Crystal; System; Method; Remark; Result
hydrolytic cleavage of the silicon–oxygen bond of the SiO₂ model compound Si(OSiH₃)₂Cl-OSiH₃ facilitated by aqueous H₃PO₄; 3 additional explicit water molecules, 1 M etchant, associative mechanism; ωB97M-V/SMD//B3LYP-D4; "this method missed its lab check; a structure keeps a stray imaginary mode"; electronic energy change from the isolated reactants to transition state 2 (2 transfers of hydrogen) 14.2 kJ mol⁻¹
the aqueous cleavage of the Si-Ge bond of SiH-Ge at a corner of a ten-atom cage cut from silicon and capped with H, as on a (111) face, with Si elsewhere (a cluster model of SiGe) by water; 3 further explicit waters, in pure water, associative path; ωB97M-V/SMD//B3LYP-D4; "this method missed its lab check; no saddle was found, so a constrained structure stands in for it"; electronic energy ΔE of the second TS (rupture of the Si–Ge bond) measured from the separated reactants 78.7 kJ mol⁻¹